Sn6Fe6Tm [P6/mmm, #191] by DFT (r2SCAN) -> elastic stiffness C11 202 GPa, elastic stiffness C12 61.0 GPa, elastic stiffness C13 42.6 GPa, elastic stiffness C33 254 GPa, elastic stiffness C44 48.7 GPa
HfCoLa2O6 [P21/c, #14] by r2SCAN+U -> elastic stiffness C44 87.1 GPa, elastic stiffness C55 70.7 GPa, elastic stiffness C66 56.2 GPa, elastic stiffness C15 0.5 GPa, elastic stiffness C25 -1.5 GPa, elastic stiffness C35 -3.3 GPa
C12H30IN6NaO6 [R-3, #148] by r2SCAN+rVV10 -> elastic stiffness C15 -1.4 GPa
PtCrTi2N [P4/mmm, #123] by DFT (r2SCAN) -> elastic stiffness C11 405 GPa, elastic stiffness C12 120 GPa, elastic stiffness C13 103 GPa, elastic stiffness C33 389 GPa, elastic stiffness C44 106 GPa, elastic stiffness C66 86.5 GPa
NbGaO4 [I-4, #82] by r2SCAN+rVV10 -> elastic stiffness C11 27.1 GPa, elastic stiffness C12 -16.9 GPa, elastic stiffness C13 2.9 GPa, elastic stiffness C33 32.2 GPa, elastic stiffness C44 2.7 GPa, elastic stiffness C66 11.0 GPa
CuZr4Si4 [C2/m, #12] by DFT (r2SCAN) -> elastic stiffness C44 121 GPa, elastic stiffness C55 91.7 GPa, elastic stiffness C66 97.2 GPa, elastic stiffness C15 -1.3 GPa, elastic stiffness C25 -1.4 GPa, elastic stiffness C35 16.9 GPa
NiFeHf4P2 [Pm, #6] by DFT (r2SCAN) -> elastic stiffness C44 129 GPa, elastic stiffness C55 92.4 GPa, elastic stiffness C66 112 GPa, elastic stiffness C15 -9.2 GPa, elastic stiffness C25 9.4 GPa, elastic stiffness C35 -11.0 GPa
NbPd2 [Immm] by DFT (r2SCAN) -> elastic stiffness C44 124 GPa, elastic stiffness C55 51.7 GPa, elastic stiffness C66 114 GPa
GaZn6Ru2 [C2/m, #12] by DFT (r2SCAN) -> elastic stiffness C11 194 GPa, elastic stiffness C12 108 GPa, elastic stiffness C13 89.6 GPa, elastic stiffness C22 169 GPa, elastic stiffness C23 146 GPa, elastic stiffness C33 188 GPa
CrPO4F [P-1, #2] by r2SCAN+U -> elastic stiffness C44 64.0 GPa, elastic stiffness C55 51.9 GPa, elastic stiffness C66 12.3 GPa, elastic stiffness C14 3.4 GPa, elastic stiffness C15 -9.2 GPa, elastic stiffness C16 4.6 GPa
ordered Mg0.5Cd0.5SnP2 [I-4, #82] by r2SCAN+rVV10 -> elastic stiffness C11 92.0 GPa, elastic stiffness C12 52.4 GPa, elastic stiffness C13 53.8 GPa, elastic stiffness C33 88.6 GPa, elastic stiffness C44 41.5 GPa, elastic stiffness C66 39.5 GPa
Pd5HfSb [P4/mmm, #123] by DFT (r2SCAN) -> elastic stiffness C11 200 GPa, elastic stiffness C12 135 GPa, elastic stiffness C13 130 GPa, elastic stiffness C33 201 GPa, elastic stiffness C44 58.2 GPa, elastic stiffness C66 80.4 GPa
Ir5RhMo2 [Amm2, #38] by DFT (r2SCAN) -> elastic stiffness C44 205 GPa, elastic stiffness C55 163 GPa, elastic stiffness C66 169 GPa
NbCoO4 [C2/m, #12] by r2SCAN+U -> elastic stiffness C44 56.6 GPa, elastic stiffness C55 66.6 GPa, elastic stiffness C66 55.2 GPa, elastic stiffness C15 -6.3 GPa, elastic stiffness C25 -8.6 GPa, elastic stiffness C35 11.6 GPa
RuLa2Si3 [Fmmm, #69] by DFT (r2SCAN) -> elastic stiffness C44 20.4 GPa, elastic stiffness C55 56.8 GPa, elastic stiffness C66 29.7 GPa
CeNa2Br6 [R-3, #148] by r2SCAN+rVV10 -> elastic stiffness C11 27.2 GPa, elastic stiffness C12 9.2 GPa, elastic stiffness C13 7.1 GPa, elastic stiffness C33 19.2 GPa, elastic stiffness C44 5.4 GPa, elastic stiffness C14 0.0 GPa
Ca2ZnAl2 [C2/m] by DFT (r2SCAN) -> elastic stiffness C11 78.0 GPa, elastic stiffness C12 29.4 GPa, elastic stiffness C13 28.2 GPa, elastic stiffness C22 80.2 GPa, elastic stiffness C23 30.3 GPa, elastic stiffness C33 81.1 GPa
RhZr5 [C2/m, #12] by DFT (r2SCAN) -> elastic stiffness C44 43.0 GPa, elastic stiffness C55 46.8 GPa, elastic stiffness C66 41.1 GPa, elastic stiffness C15 -4.3 GPa, elastic stiffness C25 -9.2 GPa, elastic stiffness C35 16.9 GPa
LaI3 [Cmcm] by r2SCAN+rVV10 -> elastic stiffness C44 6.7 GPa, elastic stiffness C55 20.1 GPa, elastic stiffness C66 10.1 GPa
Sm2Te4O11 [C2/c, #15] by DFT (r2SCAN) -> elastic stiffness C44 39.0 GPa, elastic stiffness C55 45.6 GPa, elastic stiffness C66 48.3 GPa, elastic stiffness C15 -17.8 GPa, elastic stiffness C25 -10.5 GPa, elastic stiffness C35 -20.8 GPa
ZnAu2Pd6 [C2/m, #12] by DFT (r2SCAN) -> elastic stiffness C44 71.4 GPa, elastic stiffness C55 41.2 GPa, elastic stiffness C66 68.8 GPa, elastic stiffness C15 20.5 GPa, elastic stiffness C25 1.3 GPa, elastic stiffness C35 -23.6 GPa
CuRhMn2 [Pmm2, #25] by DFT (r2SCAN) -> elastic stiffness C11 196 GPa, elastic stiffness C12 128 GPa, elastic stiffness C13 60.9 GPa, elastic stiffness C22 149 GPa, elastic stiffness C23 118 GPa, elastic stiffness C33 273 GPa
SnLa3O [Imm2, #44] by r2SCAN+rVV10 -> elastic stiffness C11 93.6 GPa, elastic stiffness C12 49.6 GPa, elastic stiffness C13 54.3 GPa, elastic stiffness C22 96.6 GPa, elastic stiffness C23 25.9 GPa, elastic stiffness C33 71.9 GPa
Zn2Cu4Sc3 [C2/m, #12] by DFT (r2SCAN) -> elastic stiffness C11 121 GPa, elastic stiffness C12 87.4 GPa, elastic stiffness C13 81.9 GPa, elastic stiffness C22 173 GPa, elastic stiffness C23 75.1 GPa, elastic stiffness C33 122 GPa